DFT results

Ba2CuGa7 (space group P-4m2); DFT-r2SCAN; maximum ρλ over the transport axes: 40.0 ×10⁻¹⁶ Ω m²
monoclinic Te4 Ti1 V1 (space group C2/m, #12); r2SCAN+rVV10; maximum ρλ over the transport axes: 91.8 ×10⁻¹⁶ Ω m²
monoclinic Pd1 Sb1 Te4 (space group P2/m, #10); r2SCAN+rVV10; maximum ρλ over the transport axes: 17.6 ×10⁻¹⁶ Ω m²
Sn3SbSe2 (space group Pnma); r2SCAN+rVV10; maximum ρλ over the transport axes: 39.4 ×10⁻¹⁶ Ω m²
tetragonal In1 Nb2 Ti1 (space group P4/mmm, #123); DFT-r2SCAN; maximum ρλ over the transport axes: 13.6 ×10⁻¹⁶ Ω m²
Sc2Hf2Co3 (space group R-3m); DFT-r2SCAN; maximum ρλ over the transport axes: 96.2 ×10⁻¹⁶ Ω m²
rhombohedral Al5 La2 Zn12 (space group R3̄m, #166); DFT-r2SCAN; maximum ρλ over the transport axes: 18.2 ×10⁻¹⁶ Ω m²
rhombohedral Au4 Mg2 Sn1 Y1 (space group R3̄m, #166); DFT-r2SCAN; maximum ρλ over the transport axes: 14.3 ×10⁻¹⁶ Ω m²
monoclinic B2 Sc1 W1 (space group P2/c, #13); DFT-r2SCAN; maximum ρλ over the transport axes: 20.5 ×10⁻¹⁶ Ω m²
SmIr2Si2 (space group P4/nmm); DFT-r2SCAN; maximum ρλ over the transport axes: 34.4 ×10⁻¹⁶ Ω m²
Mn3Al2Si3 (space group P-1); DFT-r2SCAN; maximum ρλ over the transport axes: 83.9 ×10⁻¹⁶ Ω m²
tetragonal Mg3 Pt12 Ta1 (space group P4/mmm, #123); DFT-r2SCAN; maximum ρλ over the transport axes: 20.5 ×10⁻¹⁶ Ω m²
Mg2InSn3 (space group Cmmm); DFT-r2SCAN; maximum ρλ over the transport axes: 11.0 ×10⁻¹⁶ Ω m²
tetragonal Ca1 Ga1 Ge1 Rh2 (space group I4mm, #107); DFT-r2SCAN; maximum ρλ over the transport axes: 17.5 ×10⁻¹⁶ Ω m²
monoclinic Ba3 In1 Pt3 (space group C2/m, #12); DFT-r2SCAN; maximum ρλ over the transport axes: 47.5 ×10⁻¹⁶ Ω m²
orthorhombic Ni5 Sb1 Sc12 (space group Immm, #71); DFT-r2SCAN; maximum ρλ over the transport axes: 41.8 ×10⁻¹⁶ Ω m²; degree of transport spin polarisation: -6 %
Ti2WGe6 (space group C222); DFT-r2SCAN; maximum ρλ over the transport axes: 23.5 ×10⁻¹⁶ Ω m²
orthorhombic Au2 Cu3 Zn6 (space group Imm2, #44); DFT-r2SCAN; maximum ρλ over the transport axes: 15.6 ×10⁻¹⁶ Ω m²
tetragonal Ni5 P1 Si1 (space group P4/mmm, #123); DFT-r2SCAN; maximum ρλ over the transport axes: 12.4 ×10⁻¹⁶ Ω m²
monoclinic Fe1 La4 Zn1 (space group C2/c, #15); DFT-r2SCAN; maximum ρλ over the transport axes: 33.6 ×10⁻¹⁶ Ω m²; degree of transport spin polarisation: 1 %
tetragonal Ga5 Mn1 Rh4 (space group P4/mmm, #123); DFT-r2SCAN; maximum ρλ over the transport axes: 22.5 ×10⁻¹⁶ Ω m²; degree of transport spin polarisation: 7 %
trigonal Mg12 Sn7 Sr2 (space group P3̄, #147); DFT-r2SCAN; maximum ρλ over the transport axes: 398 ×10⁻¹⁶ Ω m²
orthorhombic Cu8 Sr3 Zn3 (space group Immm, #71); DFT-r2SCAN; maximum ρλ over the transport axes: 39.4 ×10⁻¹⁶ Ω m²
tetragonal Bi2 Fe1 O6 (space group P4₂/mnm, #136); r2SCAN+U; maximum ρλ over the transport axes: 39.3 ×10⁻¹⁶ Ω m²; degree of transport spin polarisation: -7 %
trigonal Cu2 Hf1 Sn2 Y1 (space group P3̄m1, #164); DFT-r2SCAN; maximum ρλ over the transport axes: 62.1 ×10⁻¹⁶ Ω m²
Y2Pd6As3 (space group P-62m); DFT-r2SCAN; maximum ρλ over the transport axes: 27.8 ×10⁻¹⁶ Ω m²
MgNiSi (space group P4/nmm); DFT-r2SCAN; maximum ρλ over the transport axes: 11.9 ×10⁻¹⁶ Ω m²
orthorhombic Ag4 Sc3 Sn4 (space group Immm, #71); DFT-r2SCAN; maximum ρλ over the transport axes: 67.3 ×10⁻¹⁶ Ω m²
rhombohedral Ca1 Ga4 Rh2 Ru1 (space group R3̄m, #166); DFT-r2SCAN; maximum ρλ over the transport axes: 85.1 ×10⁻¹⁶ Ω m²
tetragonal ordered CaCu₂Sn₀.₅Ge₁.₅ (space group P4̄m2, #115); DFT-r2SCAN; maximum ρλ over the transport axes: 15.7 ×10⁻¹⁶ Ω m²
monoclinic Ca1 La5 S6 (space group C2/m, #12); r2SCAN+rVV10; maximum ρλ over the transport axes: 20.3 ×10⁻¹⁶ Ω m²
Sc5GaSi2 (space group I4/mcm); DFT-r2SCAN; maximum ρλ over the transport axes: 46.3 ×10⁻¹⁶ Ω m²; degree of transport spin polarisation: 8 %